Compound & Case & Theory & Remark & Energy as two hydroxyls less that as the whole molecule [eV] \\
\hline
H2O/2OH defect from one additional water molecule in amorphous In-Ga-Zn-O (cation composition 5:1:6) & at a site beside a void where it rests at charge 0 as two hydroxyls, with O bonded to Zn at 1.99 Å, In at 2.30 Å, In at 2.47 Å, and O bonded to Zn at 2.01 Å, Zn at 2.03 Å, In at 2.16 Å & HSE06 (relaxed in HSE06) & a learned potential made the glass; not checked against measurements, and a related check on crystals missed; one site in one model & -0.55 \\
H2O/2OH defect from one additional water molecule in amorphous In-Ga-Zn-O (cation composition 2:1:2) & at a site beside a void where it rests at charge 0 as two hydroxyls, with O bonded to Zn at 2.09 Å, In at 2.25 Å, In at 2.29 Å, and O bonded to Zn at 1.95 Å, In at 2.30 Å & DD-PBE0 & a learned potential made the glass; not checked against measurements, and a related check on crystals missed; one site in one model & -0.12 \\
H2O/2OH defect from one additional water molecule in amorphous In-Ga-Zn-O (cation composition 1:1:2) & at a site beside a void where it rests at charge 0 as two hydroxyls, with O bonded to Ga at 1.88 Å, In at 2.18 Å, and O bonded to Zn at 1.99 Å, Ga at 2.06 Å, Zn at 2.09 Å & DFT (r2SCAN) & a learned potential made the glass; not checked against measurements, and a related check on crystals missed; one site in one model & -0.49 \\
one added water molecule (whole or as two hydroxyls) in amorphous In-Zn oxide (In:Zn = 1:2) & mean over sites next to voids & DFT (r2SCAN) & a learned potential made the glass; not checked against measurements, and a related check on crystals missed & -0.66 \\
amorphous In₂O₃ with one added water molecule (intact or forming two hydroxyl groups) & at a site beside a void where it rests at charge 0 as two hydroxyls, with O bonded to In at 2.15 Å, In at 2.17 Å, In at 2.19 Å, and O bonded to In at 2.14 Å, In at 2.17 Å & DFT (r2SCAN) & a learned potential made the glass; not checked against measurements, and a related check on crystals missed; one site in one model & -1.08 \\
one added water molecule (whole or as two hydroxyls) in amorphous Ga-Zn oxide (Ga:Zn = 1:5) & at a site beside a void where it rests at charge 0 as two hydroxyls, with O bonded to Ga at 1.89 Å, Zn at 1.98 Å, and O bonded to Zn at 1.95 Å, Zn at 2.02 Å, Zn at 2.11 Å & HISS & a learned potential made the glass; not checked against measurements, and a related check on crystals missed; one site in one model & -1.60 \\
H2O/2OH defect from one additional water molecule in amorphous In-Ga-Zn-O (cation composition 1:4:1) & at a site beside a void where it rests at charge 0 as two hydroxyls, with O bonded to Ga at 1.84 Å, Zn at 2.09 Å, and O bonded to In at 2.21 Å, In at 2.26 Å, In at 2.44 Å & DD-PBE0 & a learned potential made the glass; not checked against measurements, and a related check on crystals missed; one site in one model & -0.96 \\
one extra H2O molecule (intact or dissociated into two OH groups) in low-density a-InGaZnO₄ (4.75 g/cm³) & at a site beside a void where it rests at charge 0 as two hydroxyls, with O bonded to In at 2.08 Å, In at 2.10 Å, and O bonded to In at 2.03 Å & DD-PBE0 & a learned potential made the glass; not checked against measurements, and a related check on crystals missed; one site in one model & -0.55 \\
one added water molecule (whole or as two hydroxyls) in amorphous In-Zn oxide (In:Zn = 1:3) & at a site beside a void where it rests at charge 0 as two hydroxyls, with O bonded to Zn at 2.05 Å, Zn at 2.10 Å, In at 2.15 Å, and O bonded to Zn at 2.04 Å, Zn at 2.08 Å, Zn at 2.10 Å & HISS & a learned potential made the glass; not checked against measurements, and a related check on crystals missed; one site in one model & -0.54 \\
one added water molecule (whole or as two hydroxyls) in amorphous In-Ga-Zn oxide (In:Ga:Zn = 1:1:4) & at a site beside a void where it rests at charge 0 as two hydroxyls, with O bonded to In at 2.12 Å, In at 2.23 Å, and O bonded to Zn at 1.97 Å, In at 2.20 Å, Zn at 2.43 Å & DD-PBE0 & a learned potential made the glass; not checked against measurements, and a related check on crystals missed; one site in one model; includes a lasting rearrangement of the glass & -0.61 \\
one added water molecule (whole or as two hydroxyls) in amorphous Ga2O3 & at a site beside a void where it rests at charge 0 as a whole molecule, with O bonded to Ga at 2.20 Å & DFT (r2SCAN) & a learned potential made the glass; not checked against measurements, and a related check on crystals missed; one site in one model & 0.19 \\
one added water molecule (whole or as two hydroxyls) in amorphous In-Zn oxide (In:Zn = 1:1) & at a site beside a void where it rests at charge 0 as two hydroxyls, with O bonded to Zn at 1.96 Å, In at 2.11 Å, and O bonded to In at 2.22 Å, In at 2.23 Å, In at 2.55 Å & HSE06 (relaxed in HSE06) & a learned potential made the glass; not checked against measurements, and a related check on crystals missed; one site in one model & -0.47 \\
H2O/2OH defect from one additional water molecule in amorphous In-Ga-Zn-O (cation composition 1:3:2) & at a site beside a void where it rests at charge 0 as two hydroxyls, with O bonded to Zn at 2.09 Å, In at 2.27 Å, In at 2.31 Å, and O bonded to Ga at 2.00 Å, Ga at 2.05 Å & hybrid DFT (HSE06) & a learned potential made the glass; not checked against measurements, and a related check on crystals missed; one site in one model & -0.07 \\
H2O/2OH defect from one additional water molecule in amorphous In-Ga-Zn-O (cation composition 5:1:3) & at a site beside a void where it rests at charge 0 as two hydroxyls, with O bonded to In at 2.09 Å, In at 2.21 Å, and O bonded to Zn at 2.06 Å, In at 2.16 Å, In at 2.45 Å & HSE06 (relaxed in HSE06) & a learned potential made the glass; not checked against measurements, and a related check on crystals missed; one site in one model; includes a lasting rearrangement of the glass & -1.10 \\
one added water molecule (whole or as two hydroxyls) in amorphous Ga-Zn oxide (Ga:Zn = 5:1) & at a site beside a void where it rests at charge 0 as two hydroxyls, with O bonded to Ga at 1.93 Å, Ga at 2.11 Å, Ga at 2.11 Å, and O bonded to Ga at 1.93 Å, Ga at 1.97 Å & DD-PBE0 & a learned potential made the glass; not checked against measurements, and a related check on crystals missed; one site in one model & -0.15 \\
one added water molecule (whole or as two hydroxyls) in amorphous In-Ga oxide (In:Ga = 3:1) & at a site beside a void where it rests at charge 0 as two hydroxyls, with O bonded to In at 2.15 Å, In at 2.24 Å, In at 2.39 Å, and O bonded to In at 2.24 Å, In at 2.27 Å & DD-PBE0 & a learned potential made the glass; not checked against measurements, and a related check on crystals missed; one site in one model & -0.29 \\